NaSrAg$_{2}$Te$_{4}$ (I4mm, No. 107) was studied in r2SCAN+rVV10, where its hyperbolic window width equals 1.71 eV and its ⟨ε$_{2}$^inter⟩ (800–2500 nm) equals 4.6.
Within r2SCAN, TiCr$_{2}$Mn$_{3}$ (P4/mmm, No. 123) is found to have a free-carrier plasma energy without interband screening of 5.01 eV, a minimum unscreened ħω_p over polarizations of 4.49 eV, a lowest plasmon excitation energy of 15.83 eV, an absorptance averaged over the solar spectrum in the opaque limit of 47 %, a luminous transmittance of a 10 nm thick film of 35 % and a hyperbolic window width of 0.00 eV.
ZrIrIn (Pnma, No. 62) was studied in r2SCAN, where its 5p orbital population per In atom (occupied states) equals 2.3 and its centre of gravity of the occupied In 5p states with respect to the Fermi energy equals -3.43 eV.
Within r2SCAN, V$_{2}$Mo$_{3}$ (R$\bar{3}$m, No. 166) is found to have a Drude plasma frequency of 5.90 eV, a v$_{F}$,rms of 5.78 ×10⁵ m/s, an electrical resistivity times electron MFP of 8.97 ×10⁻¹⁶ Ω m², a lowest Drude plasma frequency of 5.12 eV, a maximum plasma frequency of 6.25 eV and a ρ × λ (best axis) of 8.24 ×10⁻¹⁶ Ω m².
TiNbCAs (P6$_{3}$mc, No. 186) was studied in r2SCAN, where its mean atoms-in-molecules (AIM) basin volume for Ti equals 9.0 Å³, its mean atoms-in-molecules (AIM) basin volume for Nb equals 12.5 Å³, its mean atoms-in-molecules (AIM) basin volume for C equals 12.9 Å³ and its mean atoms-in-molecules (AIM) basin volume for As equals 20.6 Å³.
Within r2SCAN, NpIrSn (Amm2) is found to have a volumetric mass density of 14 g/cm^3.
Within r2SCAN+rVV10, Bi$_{3}$Te$_{4}$ (R$\bar{3}$m, No. 166) is found to have a centre of gravity of the occupied Te 5p states with respect to the Fermi energy of -3.26 eV.
Within r2SCAN+rVV10, Pu$_{2}$OBr$_{3}$ (C2/m, No. 12) is found to have an electron m* (∥ b) of 14 m_e and an effective mass of electrons at an angle of 5° to the crystallographic a axis of 46 m_e.